Simulation summary

Formula & Symmetry & Functional & Formation energy [eV per atom] \\
\hline
tetragonal intermetallic LaPdPtAl$_2$ & P4/nmm & DFT (r2SCAN) & -1.07 \\
rhombohedral U$_2$SeS & R-3m & DFT (r2SCAN) & -1.60 \\
rhombohedral scandium zirconium titanium nitride (Sc$_3$Zr$_3$TiN$_8$) & R-3m & DFT (r2SCAN) & -1.93 \\
monoclinic ScIBr$_2$ & C2/m & r2SCAN+rVV10 & -1.78 \\
orthorhombic intermetallic Y$_2$AgGa$_3$ & Fmmm & DFT (r2SCAN) & -0.66 \\
trigonal Nb$_{10}$Si$_6$C & P-31m & DFT (r2SCAN) & -0.75 \\
cubic barium strontium telluride (BaSr$_3$Te$_4$) & Pm-3m & r2SCAN+rVV10 & -2.04 \\
monoclinic barium silver nitride (Ba$_4$Ag$_2$N) & P2$_1$/m & DFT (r2SCAN) & -0.34 \\
tetragonal intermetallic UZrRh$_6$ & P4/mmm & DFT (r2SCAN) & -0.76 \\
hexagonal intermetallic Ba$_3$In$_2$Al$_3$ & P6$_3$/mmc & DFT (r2SCAN) & -0.43 \\
monoclinic Cu$_2$Mg$_3$Si$_4$O$_{14}$ & C2/c & DFT (r2SCAN) & -2.43 \\
tetragonal Zr$_2$Ru$_5$B$_2$P & P4/mbm & DFT (r2SCAN) & -0.74 \\
triclinic CrP$_4$O$_{11}$ & P-1 & r2SCAN+U & -2.30 \\
orthorhombic manganese scandium oxide (Mn$_2$ScO$_5$) & Pbam & r2SCAN+U & -2.57 \\
rhombohedral cesium rubidium vanadium fluoride (Cs$_2$RbVF$_6$) & R-3m & r2SCAN+U & -3.17 \\
tetragonal titanium niobium ruthenium boride (TiNb$_5$Ru$_{10}$B$_4$) & P4/m & DFT (r2SCAN) & -0.57 \\
Fr2CoS2 & Ibam & r2SCAN+rVV10 & -1.01 \\
tetragonal intermetallic YMo$_2$Ga$_4$ & I4/mmm & DFT (r2SCAN) & -0.41 \\
NaGdPdO3 & C2/m & DFT (r2SCAN) & -2.14 \\
cubic intermetallic MgHfRhIr & F-43m & DFT (r2SCAN) & -0.92 \\
La5Mg4Ga4 & I4/m & DFT (r2SCAN) & -0.46 \\
cubic intermetallic Sc$_6$Ir$_7$Al$_{16}$ & Fm-3m & DFT (r2SCAN) & -0.95 \\
Mn2ZnN & R3m & DFT (r2SCAN) & -0.36 \\
tetragonal intermetallic Nb$_2$Co$_2$Ga & P4/mbm & DFT (r2SCAN) & -0.17 \\
tetragonal sodium barium silver telluride (NaBaAg$_2$Te$_4$) & I4mm & r2SCAN+rVV10 & -0.80 \\
orthorhombic barium copper tin sulfide (Ba$_2$CuSnS$_5$) & Cmc2$_1$ & r2SCAN+rVV10 & -1.31 \\
cubic intermetallic Ti$_3$Sn & Pm-3m & DFT (r2SCAN) & -0.30 \\
tetragonal intermetallic Mg$_6$Rh$_2$Cu & P4$_2$/mnm & DFT (r2SCAN) & -0.28 \\
monoclinic barium calcium iridium oxide (Ba$_4$CaIr$_3$O$_{12}$) & C2/m & DFT (r2SCAN) & -2.11 \\
monoclinic C$_4$H$_3$KN$_2$O$_2$S & P2/c & r2SCAN+rVV10 & -0.61 \\
triclinic strontium manganese molybdenum oxide (Sr$_2$MnMoO$_6$) & P1 & r2SCAN+U & -2.63 \\
rhombohedral intermetallic Ca$_3$Rh$_7$Zn$_2$ & R-3m & DFT (r2SCAN) & -0.45 \\